DFT results

Task: estimate the HSE06+D3 result for a 2D form of SiS2 (silicon(IV) sulfide) (parallel-stacked bilayer with S directly above non-interfacial S).
Answer: theoretical energy gap 2.28 eV